DFT results

cubic MgZn3O4 [Pm-3m] | MACE-MPA-0 (machine-learned potential) | bulk modulus: 174 GPa